First-principles data

[r²SCAN] EuN₁₀Si₇ in Pc, No. 7: formation energy relative to the convex hull = 27 meV/atom, cohesive energy (E_coh) = 5.89 eV/atom, crystallographic density D_x = 3.82 g/cc
[r2SCAN+rVV10] cesium lithium plutonium sulfide (Cs₂Li₂PuS₄) in C2/m, No. 12: site-resolved magnetic moment (Pu) = 4.04 μB
[r²SCAN] rubidium scandium chromium oxide (RbScCr₂O₈) in C2/m, No. 12: n(Rb 4p) per atom summed over filled states = 6.0, DOS-weighted average of E − E_VBM over occupied Rb 4p states = -7.97 eV, n(Sc 3d) per atom summed over filled states = 1.1, DOS-weighted average of E − E_VBM over occupied Sc 3d states = -2.74 eV, n(Cr 3d) per atom summed over filled states = 3.9, DOS-weighted average of E − E_VBM over occupied Cr 3d states = -3.59 eV
[r²SCAN] V₂CrMn intermetallic in P4/mmm, No. 123: g(E_F) = 0.54 per eV per atom
[r²SCAN] BaSn₃ intermetallic in P6₃/mmc, No. 194: electric field gradient V_zz at Ba = 1.97 ×10²¹ V/m², η of the EFG at Ba = 0.00, magnitude of C_Q(Ba) = 11.2 MHz, highest pure quadrupole resonance frequency of barium = 5.62 MHz, electric field gradient V_zz at Sn = 7.81 ×10²¹ V/m², η of the EFG at Sn = 0.16
[r²SCAN] SrZn₃In intermetallic in I4mm, No. 107: mean imaginary dielectric constant ε₂ due to interband transitions at wavelengths of 800 to 2500 nm = 28
[r2SCAN+rVV10] hafnium bismuth telluride (Hf₃Bi₂Te₂) in C2/m, No. 12: Bader volume averaged over Hf sites = 16.6 Å^3, Bader volume averaged over Bi sites = 35.5 Å^3, Bader volume averaged over Te sites = 34.2 Å^3
[r2SCAN shifted to the HSE06 gap] MgCrPaO6 in C2: RI at 589 nm (along b) = 2.34, n at 589 nm along the indicatrix axis 39° from the crystallographic c axis = 2.51, 589 nm refractive index along an indicatrix axis inclined at 36° to a = 2.94
[r²SCAN] hafnium cobalt boride (HfCo₃B) in Pm3̄m, No. 221: DOS(E_F) (with SOC) = 0.25 per eV per atom, E_coh (SOC) = 5.53 eV/atom
[r²SCAN] LiBS2O8 in Pc: stiffness coefficient c11 = 65.0 GPa, stiffness coefficient c12 = 8.9 GPa, stiffness coefficient c13 = 21.0 GPa, stiffness coefficient c22 = 46.9 GPa, stiffness coefficient c23 = 31.9 GPa, stiffness coefficient c33 = 93.3 GPa
[r²SCAN] calcium manganese silicide (CaMnSi) in P4/nmm, No. 129: mean Mn spin magnetic moment including the spin polarization it induces = 4.31 μB
[r²SCAN] Mg₂In₅ intermetallic in C2/c, No. 15: interband contribution to ε_2 at 0.5 eV = 247, interband contribution to ε_2 at 0.75 eV = 136, interband contribution to ε_2 at 1 eV = 81, interband contribution to ε_2 at 1.25 eV = 46, interband contribution to ε_2 at 1.5 eV = 28, interband contribution to ε_2 at 2 eV = 12
[r2SCAN+rVV10] Cs2RuO3 in P-62c: Ru–O nearest-neighbor distance = 1.77 Å, Cs–O nearest-neighbor distance = 2.99 Å
[r²SCAN] Zr2Au3Al2 in C2/m: g(E_F) = 0.37 per eV per atom
[r2SCAN+rVV10] titanium vanadium telluride (Ti₃VTe₆) in R3̄, No. 148: stiffness coefficient c11 = 93.5 GPa, stiffness coefficient c12 = 18.7 GPa, stiffness coefficient c13 = 28.0 GPa, stiffness coefficient c33 = 79.0 GPa, stiffness coefficient c44 = 42.7 GPa, stiffness coefficient c14 = -1.6 GPa
[r²SCAN] PdPtIn2 in P4/mmm: reflectance at a wavelength of 450 nm = 47 %, reflectance at a wavelength of 550 nm = 50 %, reflectance at a wavelength of 633 nm = 52 %, reflectance at a wavelength of 650 nm = 53 %
[r2SCAN+rVV10] cesium beryllium titanium telluride (CsBeTiTe₃) in P2₁/m, No. 11: net spin moment = 0.17 Bohr magnetons per atom
[HSE] Cl₅OOsRb₂ in I4mm, No. 107: computed VBM–CBM gap = 1.68 eV
[r²SCAN] Rh3Pd2B2 in C2/m: g(E_F) = 0.77 per eV per atom
[r²SCAN] Mg₂CuAu₄ intermetallic in I4/mmm, No. 139: real part of the dielectric function at 633 nm = -15, Im(ε) at 633 nm = 13
[r²SCAN] ytterbium zinc phosphide (YbZn₂P₂) in P3̄m1, No. 164: G = 49.4 GPa, Young's modulus E = 122 GPa, Poisson's ratio ν = 0.24, crystallographic density D_x = 6.59 g/cc, bulk modulus under hydrostatic loading = 78.1 GPa, universal anisotropy index A^U = 0.14
[r2SCAN+rVV10 shifted to the HSE06 gap] C19H15NO2 in P-1: photon energy at which the direct absorption coefficient reaches 1 μm⁻¹ = 2.80 eV, computed offset of the absorption onset above the band gap = 0.10 eV, photon energy at which the direct absorption coefficient reaches 10 μm⁻¹ = 2.97 eV, direct-transition absorption coefficient α(589 nm) = 0.00 per μm, ideal solar conversion efficiency of a 0.5 micron thick PV cell without phonon-assisted absorption = 4.6 %
[r²SCAN] Sc₂ZrZn₃ intermetallic in P3̄m1, No. 164: ρλ along the worst axis = 21.5 ×10⁻¹⁶ Ω m²
[r2SCAN+rVV10] C₁₄H₁₂BrN₅O₂ in P1̄, No. 2: conduction-band effective mass along the [101̄] axis = 2.6 m0, electron effective mass m_e* (5° off the b-axis) = 34 m0
[r²SCAN] CaCu2Si in P63/mmc: real part of the dielectric function at 633 nm = -6.8, Im(ε) at 633 nm = 13
[HSE] barium lanthanum fluoride (Ba₄La₃F₁₇) in P1, No. 1: computed min. direct gap = 8.28 eV, computed SOC-corrected band gap = 8.22 eV
[r2SCAN+rVV10] MgSe₃Si in P2₁/c, No. 14: m_h* (6° from c) = 1.2 m0, hole effective mass along b = 1.2 m0, effective hole mass along a direction tilted 6° from the normal to the b–c plane = 4.1 m0
[r²SCAN] strontium bismuth scandium oxide (Sr₂BiScO₆) in R3̄, No. 148: computed VBM–CBM gap = 2.71 eV
[r²SCAN] LaMgGa₂ intermetallic in Pnma, No. 62: plasma energy = 2.67 eV, root mean square (RMS) electron velocity on the Fermi surface = 3.90 ×10⁵ m/s, ρ_0 × λ = 29.6 ×10⁻¹⁶ Ω m², smallest principal plasma frequency = 2.39 eV, largest principal value of ω_p = 3.07 eV, electrical resistivity times electron mean free path (ρ·λ) for transport along the best axis = 21.8 ×10⁻¹⁶ Ω m²
[r²SCAN] LaMgCu₁₀ intermetallic in Pmmm, No. 47: ρλ along the worst axis = 17.6 ×10⁻¹⁶ Ω m²
[r²SCAN] nickel ruthenium boride (NiRu₂B₂) in P4/mbm, No. 127: absorption cross section per unit volume of a small sphere in water from 400 to 700 nm = 12 μm²/μm³, absorption cross section per unit volume of a small sphere in water from 700 to 1350 nm = 2.9 μm²/μm³
[r²SCAN] Y5Rh2Zn in I4/mcm: n(Y 4d) per atom summed over filled states = 2.0, band center ε_4d − E_F of occupied Y states = -1.84 eV, n(Rh 4d) per atom summed over filled states = 8.4, band center ε_4d − E_F of occupied Rh states = -2.67 eV, n(Zn 3d) per atom summed over filled states = 9.9, band center ε_3d − E_F of occupied Zn states = -7.06 eV